Calculations on NiPt<sub>4</sub>Co<sub>4</sub> (I4/mmm) with EAM (force field) (remark: without LO-TO splitting) yield a highest zone-center phonon of 250 cm-1.